We ran HSE06 on the (10-10) face of Co4MoNb in P-3m1 (8.1 Å film) and found that its calculated band gap is 0.00 eV.
We ran r2SCAN+D3(BJ) on MoNTa in Cm and found that its energy of formation is -0.59 eV/atom.
We ran TASK on a neutral molybdenum monovacancy (next to 12 Al) in Al9Mo2Pt in R3 (48-atom cell) and found that its density of states within about 0.4 eV of the Fermi level is 0.388 states/eV per atom.
When lanthanum-site hafnium in Ba2LaO6Ru in P-1 (1 in 4) is calculated with r2SCAN+D3(BJ) (remark: not the ground state), the net spin moment of the cell is 11 μB and the largest spin moment on one atom is 1.722 μB.
We ran HSE06 on the (010) surface of PtPdTe2Se2 in P21/c (13.0 Å film) and found that its work function is 5.04 eV.
When Co3Ru3Ta2 in Pmm2 is calculated with r2SCAN, the lattice constant a is 3.759 Å, the lattice constant b is 5.316 Å and the lattice constant c is 5.284 Å.
When the (0 1 0) face of Ag2Cr2S6Sb in C2/m (10.7 Å film) is calculated with PBEsol, the largest spin moment on one atom is 2.518 μB.
When indium-site magnesium (site 3 of 3) in AlIn6Sb7 in P1 (1 in 12) is calculated with HSE06, the calculated widest gap near the Fermi level is 0.646 eV and the calculated gap between filled and empty levels is 0.000 eV.